First-principles data

| compound | symmetry | method | result |
|---|---|---|---|
| Co3MnF12 | P-1 | r2SCAN+U | heat of formation -2.3 eV/atom |
| La3B2 | R-3 | r2SCAN | calculated bandgap 0.0 eV |
| CoFe3O6 | R3 | r2SCAN | heat of formation -1.6 eV/atom |
| cadmium tin arsenide (10-14) | R-3m | r2SCAN+rVV10 | surface formation energy 0.6 J m-2 |
| WGe | P4/nmm | r2SCAN | crystallographic density D_x 14.00 g cm⁻³; cohesive energy E_c 5.81 eV/atom; density of states at the Fermi level 0.155 per eV per atom |
| VWSn2 | P-3m1 | r2SCAN | V/N 24 A^3/atom |
| CsBiSe2 | R-3m | DD-r2SCANH with spin-orbit coupling | calculated bandgap 1.4 eV |
| Ni2Al | P-3m1 | r2SCAN | crystallographic density D_x 7.12 g cm⁻³; cohesive energy E_c 4.78 eV/atom; density of states at the Fermi level 0.501 per eV per atom |